DFT results

La3Au4Zn4 (Immm), (100) surface, ending in La3Au4Zn4 over La3Au4Zn4
functional: DFT (r2SCAN)
directionally averaged tensile surface stress: 0.7 N/m

hexagonal Cr2As (#189), isolated Mg solute atom
functional: DFT (r2SCAN)
remark: it replaces Cr; with a chemical potential of 0.0 eV for the replaced atom
solution enthalpy referenced to the pure solute element: -0.48 eV

Si2ON2 (Cmc21), Ti on Si's site
functional: r2SCAN with HSE06 band edges
emission FWHM at 300 K for hole capture in charge state -1: 0.74 eV

α-Al2O3 (R-3c), C on Al's site
functional: hybrid DFT (HSE06)
(3+/2+) thermodynamic transition level above the valence band edge: 0.26 eV
(3+/2+) thermodynamic transition level below the conduction band edge: 7.85 eV
(2+/+) thermodynamic transition level above the valence band edge: 0.60 eV
(2+/+) thermodynamic transition level below the conduction band edge: 7.51 eV
(+/0) thermodynamic transition level above the valence band edge: 4.75 eV
(+/0) thermodynamic transition level below the conduction band edge: 3.36 eV

Ir5Sn7 (I4mm), (211) surface, ending in half a plane of Sn over Sn and IrSn
functional: DFT (r2SCAN)
work function: 4.55 eV

trigonal BaGaSnH (#156), substitutional Si on the Ga site, in equilibrium with the competing phases the host would decompose into
functional: r2SCAN with HSE06 band edges
formation energy at the VBM for charge state +1: 0.19 eV
formation energy at the VBM for charge state 0: 1.00 eV
formation energy at the VBM for charge state -1: 1.97 eV

tetragonal Hf3GeO8 (#121), Ge-on-Hf antisite defect, Wyckoff 4d, x = 0, y = 0.5, z = 0.25
functional: hybrid DFT (HSE06)
(0/2−) thermodynamic transition level above the valence band edge: 4.49 eV
(0/2−) thermodynamic transition level below the conduction band edge: 1.89 eV

orthorhombic Li(NH3)I (#36)
functional: r2SCAN+rVV10
exfoliation energy (E_exf): 18.4 meV/Å²
exfoliation energy per atom: 41 meV per atom
monolayer ionization energy: 5.43 eV
monolayer electron affinity χ: 0.90 eV

BaLaCuS3 (Pnma), (001) surface, ending in Ba over S, from the bulk band edges
functional: hybrid DFT (HSE06)
electron affinity χ: 1.37 eV

monoclinic HfO2, complex of a vacant Hf site and substitutional F on the O site
functional: hybrid DFT (HSE06)
remark: the host may rearrange around F_O–v_Hf(0); the host may rearrange around v_Hf(-1)
binding energy of the complex for F_O^{•} + Va_Hf′ → (F_O-Va_Hf)^{×} (positive if bound): 1.05 eV

tetragonal LaMnCoSi2 (#119), (0 0 1) face, terminated by a half-occupied layer of La, with Si beneath
functional: DFT (r2SCAN)
perpendicular relaxation of the outermost lanthanum atoms away from the slab's central plane: -0.29 Å

CsK2Ho(PO4)2 (P-3m1), interstitial H, in the growth that favours it most
functional: r2SCAN with HSE06 band edges
defect formation energy E^f for a mid-gap Fermi level: 1.33 eV